Simulation summary

At the DFT-r2SCAN level, LaFeSi3 (I4mm) shows a net magnetic moment of 0.0 μB per atom.

According to r²SCAN+U, Lu7BiMo4O24 (P2) has a net magnetic moment of 0.0 μB per atom.

At the DFT-r2SCAN level, IrPS (P213) shows a net magnetic moment of 0.0 μB per atom.

At the r²SCAN+U level, Cu₃In₂CrO₆ (P6₃/mcm) shows a net magnetic moment of 0.0 μB per atom.

According to DFT-r2SCAN, dilithium peroxide (P6̄m2) has a net magnetic moment of 0.0 μB per atom.

According to r²SCAN+rVV10, Co2AlGe2 (P4/nmm) has a net magnetic moment of 0.0 μB per atom.

According to r²SCAN+rVV10, Zn₂Ga₉AlSiAs₂Te₁₁Se₂ (P1) has a net magnetic moment of 0.0 μB per atom.

According to HSE06+D3, CaGa₂P₂ (R3̄m) has a net magnetic moment of 0.0 μB per atom.

According to DFT-r2SCAN, Co6AlGe (P4/mmm) has a net magnetic moment of 1.1 μB per atom.

According to DFT-r2SCAN, WRu₃ (P6̄m2) has a net magnetic moment of 0.0 μB per atom.

At the r²SCAN+rVV10 level, sulfur(IV) fluoride (Fdd2) shows a net magnetic moment of 0.0 μB per atom.

According to DFT-r2SCAN, LaAuIn₄ (Cmcm) has a net magnetic moment of 0.0 μB per atom.

According to DFT-r2SCAN, Co₂TiO₆ (P2₁/c) has a net magnetic moment of 0.2 μB per atom.

At the DFT-r2SCAN level, Rb2W3O9(SeO3) (P63) shows a net magnetic moment of 0.0 μB per atom.

According to DFT-r2SCAN, PbNd₃Sn₃TaO₁₄ (P2₁) (remark: 4f moments left out) has a net magnetic moment of 0.0 μB per atom.

According to DFT-r2SCAN, ordered CdSe₀.₇₅S₀.₂₅ (I4̄2m) has a net magnetic moment of 0.0 μB per atom.

At the DFT-r2SCAN level, Al2Ti5N8H2 (P-3m1) shows a net magnetic moment of 0.0 μB per atom.

According to r²SCAN+rVV10, ordered Mg₀.₅Cd₀.₅Sb₂ (P2₁) has a net magnetic moment of 0.0 μB per atom.

According to r²SCAN+rVV10, LiCaTiWO₆ (R3) has a net magnetic moment of 0.0 μB per atom.

According to DFT-r2SCAN, Lu₂Al₃C₃N (P6₃/mmc) has a net magnetic moment of 0.0 μB per atom.

According to r²SCAN+U, TiWO₅ (I4̄) has a net magnetic moment of 0.0 μB per atom.

At the r²SCAN+rVV10 level, Cs₂HgGe (Cmcm) shows a net magnetic moment of 0.0 μB per atom.

According to r²SCANh, LaNb₃O₆ (P6₃22) has a net magnetic moment of 0.0 μB per atom.

According to DFT-r2SCAN, TaNb₂Sn (Cmcm) has a net magnetic moment of 0.0 μB per atom.

According to r²SCAN+rVV10, ordered Ga₀.₂₅Al₀.₇₅Sb (I4̄2m) has a net magnetic moment of 0.0 μB per atom.

At the DFT-r2SCAN level, CaMg₂AsP (P3m1) shows a net magnetic moment of 0.0 μB per atom.

According to r²SCAN+rVV10, Be2TeSe (I-42d) has a net magnetic moment of 0.0 μB per atom.

At the DFT-r2SCAN level, Fe₂CrW₂N₅ (R3m) shows a net magnetic moment of 0.3 μB per atom.

At the DFT-r2SCAN level, Ca₃As₂O₆ (P1̄) shows a net magnetic moment of 0.0 μB per atom.

According to DFT-r2SCAN, PtAu₂O₆ (Pnnm) has a net magnetic moment of 0.0 μB per atom.

According to DFT-r2SCAN, Sr₃Nb₃Mo₄S₁₄F₃ (P6̄) has a net magnetic moment of 0.0 μB per atom.

At the r²SCAN+U level, yttrium vanadate (I4₁/amd) shows a net magnetic moment of 0.0 μB per atom.